First-principles data

| formula | case | theory | remark | binding energy (positive if bound) relative to interstitial H 5.5 Å into the amorphous InGa3Zn2O8 (Fermi level at the VBM of amorphous InGa3Zn2O8) [eV] | binding energy (positive if bound) relative to interstitial H 5.5 Å into the amorphous InGa3Zn2O8 (Fermi level at the CBM of amorphous InGa3Zn2O8) [eV] |
|---|---|---|---|---|---|
| W replacing Ga, plus added H, near the interface of an amorphous Al2O3 layer on amorphous InGa3Zn2O8 | 6.3 Å into the amorphous InGa3Zn2O8 from interface 1 | HSE06 | one site in one model; includes a wider rearrangement of the stack; an unsure charge correction; not checked against measurements | 0.94 | 0.71 |